First-principles data

| Crystal | Symmetry | System | Theory | Energy relative to the unstrained structure [meV atom⁻¹] | Mean biaxial stress (tension positive) [GPa] |
|---|---|---|---|---|---|
| Cu2SnTe3 | No. 44 | +1.6% (001) biaxial strain, out-of-plane dimension fixed | HSE06 | 4.707 | 1.565 |